Calculations on an O atom (neighbours Zn at 1.92 Å (which has 4 O), Zn at 1.96 Å (4 O), In at 2.27 Å (5 O), In at 2.27 Å (6 O); 2.49 Å from the defect) at an O vacancy (charge +2; the missing O was bonded to 2 In and 1 Zn; nearest metals In at 2.2 Å, Zn at 2.5 Å, Ga at 2.9 Å, In at 3.4 Å and Zn at 3.5 Å) in amorphous InGaZnO4 (cooled at 3 K/ps) with HSE06 on r²SCAN geometries (remark: such values missed their lab check; a learned potential made the glass; the sign means little, as η is near 1) yield a ¹⁷O QCC (C_Q) of 4.21 MHz and an EFG asymmetry parameter η of 0.96.